When a substrate-free HfO2 film 8 cation layers thick, cut parallel to the (110) plane of the monoclinic P21/c crystal (with 1 × (O replaced by NH) on each face per 38 Å² cell) is calculated with r²SCAN+rVV10 (remark: not checked against measurements), the surface stress component parallel to the 5.25 Å lattice vector (positive = tensile) is -3.02 N/m, the surface stress ⊥ 5.25 Å cell edge (+ tensile, − compressive) is 1.46 N/m and the surface shear stress magnitude along the 5.25 Å cell vector is 0.07 N/m.

We ran r²SCAN+rVV10 on a free-standing (011) film of 8 cation layers cut from polar orthorhombic (Pca21) Hf0.5Zr0.5O2 (polar axis c, Hf and Zr in alternate planes, with 1 × (F⁻ added on the positive face and H⁺ added on the negative face) per 37 Å² cell) (remark: not checked against measurements) and found that its surface stress component parallel to the 5.25 Å lattice vector (positive = tensile) is -0.15 N/m, its surface stress ⊥ 5.25 Å cell edge (+ tensile, − compressive) is 3.64 N/m and its surface shear stress magnitude along the 5.25 Å cell vector is 0.04 N/m.